Simulation summary

| Crystal | System | Functional | Remark | Result |
|---|---|---|---|---|
| the intermediate in the aqueous cleavage of the B-O bond of B(OH)2-OSi(OH)3 (a cluster model of borosilicate glass) by OH⁻ | 4 further explicit waters, etchant at 1 mol/L, associative path; at this point: adduct | ωB97M-V/SMD//B3LYP-D4 | - | WBI of the B–O bond to the leaving group 0.78; IAO-derived charge of the boron center 0.87 e; leaving O atom charge (IAO) -0.91 e |
| amorphous indium-zinc oxide (5:1 In:Zn) | O atom (bonded to 3 In; 3.78 Å from the defect) at interstitial H (charge -1; as a hydroxyl; nearest metals In at 2.6 Å, In at 2.8 Å, In at 2.8 Å, In at 2.8 Å and In at 2.8 Å) | DFT (r2SCAN) | not checked against measurements; a learned potential made the glass; it may ionize in a larger cell; metals trap two of the electrons, and in HSE06 such forms are almost never as stable as charge +1; includes a lasting rearrangement of the glass; without the cell's charged background, about 0.2 eV higher per unit of positive charge; with the core hole its sign may differ | initial-state chemical shift of the O 1s binding energy from its mean in the defect-free film -0.23 eV; initial-state ΔBE(O 1s) vs. the same atom without the defect -0.01 eV |
| Ir(CH2CHCH2)3(ads) → Ir(CH2CHCH2)2(CH2CHCH)(ads) + H(ads) on Ir(111) at a NH precoverage of 3.7 nm⁻² | periodic surface cell of 1.61 square nanometres | harmonic transition-state theory on optB88-vdW//rev-vdW-DF2 | the same calculation in rev-vdW-DF2 missed its lab check on clean surfaces' barriers; counts from the reactant's rearranged layer; the top may be too high, as its layer is in a higher form than the reactant's; the search may have missed a lower arrangement of the layer; the barrier may be far too high, as the top wasn't joined to the reactant; the barrier may be too low, as DFT didn't follow the whole path; any barrier to entering the layer is left out; no saddle, as the path falls straight to the products; may be too fast, as any rise to the separated fragments isn't counted | base-10 logarithm of the reaction probability per incident gas molecule at 300 °C, if not blocked by the layer -4.3 |
| H-passivated Ge(001)-(2×1) | reaction SiH3CH3(g) + H* → SiH2CH3* + H2(g) (exchange with a surface group; the two bonds swap partners) at a surface Sn atom next to Ge, 2.56 nm² simulation cell | transition-state theory on ωB97M-V//r²SCAN+rVV10 | not checked against measurements; a lower path may exist | log₁₀ of the rate of crossing the barrier from the gas, per free site, in s⁻¹, at p = 1 Torr and T = 300 °C -16.6; log₁₀ of the rate of crossing the barrier from the gas, per free site, in s⁻¹, at p = 1 Torr and T = 400 °C -13.7; log₁₀ of the rate of crossing the barrier from the gas, per free site, in s⁻¹, at p = 1 Torr and T = 500 °C -11.6; log10 k (s⁻¹) for barrier crossing from the adsorbed state, 300 °C -9.0; log10 k (s⁻¹) for barrier crossing from the adsorbed state, 400 °C -5.8; log10 k (s⁻¹) for barrier crossing from the adsorbed state, 500 °C -3.4 |
| Ge(111) with a full layer of H, one on each top Ge atom | etch step (*Ge)Si(OH)3 + H(g) → *Ge• + SiH(OH)3(g) (H• breaking the last Si-Ge back bond, from the Si side), in-plane supercell area: 1.25 nm2 | rev-vdW-DF2//r²SCAN+rVV10 | not checked against measurements | E_rxn, isolated reactants to isolated products -1.30 eV; reaction energy from the separated reactants to the adsorbed products, before desorption -1.54 eV; desorption energy of the gaseous reaction product 0.24 eV |
| uncovered (111) face of aluminum | N atom (in H3N2; bonded to 2 H and N, and to Al of the surface) of the adsorbed product of the step N2H4 → NHNH2* + H* (N2H4 dissociates at a bond to H), surface coverage 0.91 nm⁻² | r²SCAN+rVV10 | the product may have lower forms | smallest bond length d(N–H) 1.02 Å; distance from N to its farthest bonded H neighbor 1.03 Å; d_N-N 1.46 Å; adsorbate–substrate bond distance d(N–Al) 2.05 Å; height h above the top non-H atom of the adsorbate-free slab 1.8 Å |
| amorphous multicomponent oxide with In, Ga and Zn cations in a mole ratio of 2:1:3 | O atom (neighbours Ga at 1.78 Å (which has 4 O), Zn at 1.88 Å (4 O), Zn at 1.97 Å (4 O)), pristine, quenched model 7, 1 eV broadening, energies calibrated against the measured ZnO peak | LAK with a full core hole on r²SCAN geometries | such values missed their lab check; a learned potential made the glass | O K-edge absorption onset at a cross section of 0.25 Mb 531.96 eV; O K-edge XAS centroid (528–548 eV) 538.77 eV; photon energy of the 1st of 2 absorption maxima at the oxygen K edge 534.7 eV; O K-edge NEXAFS peak energy (2nd peak out of 2) 538.2 eV |
| terminal O with a dangling bond, attached to one Si, near the interface of SiO2 on Si(001) in model 3 | 5.3 Å into the amorphous SiO2 from interface 1, total charge 0, reaction: O-H + H′2 → O-H′ + HH′ | HSE06 + transition-state theory with a kT/h prefactor | one path at one site in one model; the products have a lower arrangement; this method missed its lab check | log10 kr (s⁻¹, ZPE-corrected, T = 125 °C) -23.4; log10 kr (s⁻¹, ZPE-corrected, T = 400 °C) -8.3 |